Calculated properties

1. cubic BaSrFeBiSe6 (space group F-43m): DFT-PBE enthalpy of formation -0.7 eV per atom